Computed values

crystal, symmetry, case, functional, net spin on the atom (in its Voronoi cell) [electrons]
monoclinic HfO2, P21/c, "Ca on Hf's site next to N on O's site, charge +2, spin 1/2, on the O site with 3 Hf at a mean 2.08 Å, about C1 symmetry, nucleus: Hf with 6 O at 2.01 to 2.24 Å, 3.14 Å from the atom with the most spin", DD-PBE0 on HSE06 geometries, 0.009